First-principles data

Ti2NiB2 in P4/mbm was studied in DFT-r2SCAN, where its E_f equals -0.77 eV atom⁻¹.